{"compound": "cubic Ba2P(001) slab", "space_group": "Fd-3m", "system": "6.6 Å slab", "method": "WC", "remark": "doubtful: it includes the strain energy of another functional's geometry", "surface energy per unit area [J/m^2]": 0.4}
{"compound": "cubic tantalum monoxide(110) slab", "space_group": "Pm-3m", "system": "15.8 Å slab", "method": "DFT (PBEsol)", "surface energy per unit area [J/m^2]": 3.0}
{"compound": "Rh2O3(II)-type ferric oxide(100) slab", "space_group": "Pbcn", "system": "6.9 Å slab", "method": "MACE-MPA-0 (machine-learned potential)", "surface energy per unit area [J/m^2]": 0.8, "expt.": "Fe2O3 (haematite, R-3c): mean surface energy = 1.357 J/m² (surface free energy in vacuo)"}
{"compound": "trigonal Ga2Mn2Sn(10-10) slab", "space_group": "P-3m1", "system": "7.5 Å slab", "method": "DFT (PBEsol)", "surface energy per unit area [J/m^2]": 1.4}
{"compound": "tetragonal BaBiSbZn(100) slab", "space_group": "I4/mmm", "system": "6.8 Å slab", "method": "HISS", "remark": "doubtful: it includes the strain energy of another functional's geometry", "surface energy per unit area [J/m^2]": 0.6}
{"compound": "tetragonal CaIrSn(100) slab", "space_group": "P4/nmm", "system": "4.4 Å slab", "method": "DFT (LDA)", "remark": "doubtful: it includes the strain energy of another functional's geometry", "surface energy per unit area [J/m^2]": 1.3}
{"compound": "monoclinic RuSeSn(010) slab", "space_group": "P2_1/c", "system": "9.4 Å slab", "method": "hybrid DFT (HSE06)", "remark": "doubtful: it includes the strain energy of another functional's geometry", "surface energy per unit area [J/m^2]": 0.6}
{"compound": "tetragonal B4HfTi(100) slab", "space_group": "I-4m2", "system": "9.5 Å slab", "method": "DFT (r2SCAN)", "surface energy per unit area [J/m^2]": 3.8}
{"compound": "imiterite (Ag2HgS2)", "space_group": "P2_1/c", "system": "(010) slab, 11.8 Å slab", "method": "HSE12s", "remark": "doubtful: it includes the strain energy of another functional's geometry", "surface energy per unit area [J/m^2]": 0.4}
{"compound": "orthorhombic Ag3Al2Au8(010) slab", "space_group": "Cmmm", "system": "14.9 Å slab", "method": "DFT (r2SCAN)", "surface energy per unit area [J/m^2]": 1.1}
{"compound": "rhombohedral Cu3Ir2(10-11) slab", "space_group": "R-3m", "system": "9.2 Å slab", "method": "DFT (LDA)", "remark": "doubtful: it includes the strain energy of another functional's geometry", "surface energy per unit area [J/m^2]": 3.0}
{"compound": "tetragonal InTa3(110) slab", "space_group": "P4/mmm", "system": "7.2 Å slab", "method": "PET-OMat-S (machine-learned potential)", "surface energy per unit area [J/m^2]": 1.8}
{"compound": "orthorhombic Ag2HgI2S(100) slab", "space_group": "Cmc2_1", "system": "20.3 Å slab", "method": "DFT (PBEsol)", "surface energy per unit area [J/m^2]": 0.2}
{"compound": "monoclinic O4TaZr(001) slab", "space_group": "P2_1/c", "system": "10.5 Å slab", "method": "DFT (LDA)", "remark": "doubtful: it includes the strain energy of another functional's geometry", "surface energy per unit area [J/m^2]": 1.5}
{"compound": "monoclinic AsLiSSe(010) slab", "space_group": "Cm", "system": "13.2 Å slab", "method": "DFT (r2SCAN)", "surface energy per unit area [J/m^2]": 0.2}
{"compound": "hexagonal GeNiPd(10-10) slab", "space_group": "P-62m", "system": "10.8 Å slab", "method": "hybrid DFT (HSE06)", "remark": "doubtful: it includes the strain energy of another functional's geometry", "surface energy per unit area [J/m^2]": 1.6}